Calculated properties

* gaseous Ru(acac)2(cod), name: bis(acetylacetonato)(1,5-cyclooctadiene)ruthenium: r2SCAN-D4//ωB97X-D3(BJ) (remark: not checked against measurements) ionization energy without geometry relaxation 6.44 eV, adiabatic ionization energy 6.20 eV, AEA 0.79 eV, vertical detachment energy of the anion 2.09 eV
* gaseous VEtCl3, name: trichloro(ethyl)vanadium: ωB97M-V//ωB97X-D3(BJ) (remark: not checked against measurements; unsure, as CCSD(T) disagrees) ionization energy without geometry relaxation 8.96 eV, adiabatic ionization energy 8.72 eV
* gaseous AsCl2(hmds), name: (bis(trimethylsilyl)amino)dichloroarsine: ωB97M-V//ωB97X-D3(BJ) (remark: not checked against measurements) ionization energy without geometry relaxation 9.23 eV, adiabatic ionization energy 8.59 eV, AEA 1.67 eV, vertical detachment energy of the anion 3.57 eV
* gaseous CoCp(thf), name: (cyclopentadienyl)(tetrahydrofuran)cobalt: PBE0-D3(BJ)//ωB97X-D3(BJ) (remark: not checked against measurements) ionization energy without geometry relaxation 5.48 eV, adiabatic ionization energy 5.40 eV